DFT results

crystal, symmetry, system, theory, result
Bi2Pd, Fm-3m, -, vdW-DF3-opt1, density of states within about 0.4 eV of the Fermi level 0.396 states/eV per atom
Al3CoCu, R3m, "Pb at the Al position (next to 3 Co), substitution level 1/21", DFT (PBEsol), density of states within about 0.4 eV of the Fermi level 0.653 states/eV per atom; spin polarisation near the Fermi level -28.52 %; net spin moment of the cell 6.624 μB; largest spin moment on one atom 1.286 μB
AuSiY, P6_3/mmc, -, HSE06 hybrid DFT, density of states within about 0.4 eV of the Fermi level 0.331 states/eV per atom
BaBiCaCuO5, P4mm, "La at the Ca position, substitution level 1/4", DFT (PBEsol), density of states within about 0.4 eV of the Fermi level 0.286 states/eV per atom; net spin moment of the cell 0.000 μB; largest spin moment on one atom 0.000 μB
Pd2PtTe6, P-3m1, "neutral Pt vacancy, calculated in a cell of 36 atoms", DFT (PBEsol), density of states within about 0.4 eV of the Fermi level 0.453 states/eV per atom
N5Ti2VZr2, I4mm, -, r2SCAN meta-GGA, density of states within about 0.4 eV of the Fermi level 0.511 states/eV per atom
Au4Ga3Sn3, P3m1, "Cd at the Ga position (site 1 of 3), 16.7% Cd doping", HSE06 hybrid DFT, density of states within about 0.4 eV of the Fermi level 0.306 states/eV per atom
Ti2FeIr, Fm-3m, "neutral Ir vacancy, 32-atom cell", DFT (PBEsol), density of states within about 0.4 eV of the Fermi level 0.736 states/eV per atom; spin polarisation near the Fermi level 32.57 %; net spin moment of the cell 3.188 μB; largest spin moment on one atom 1.146 μB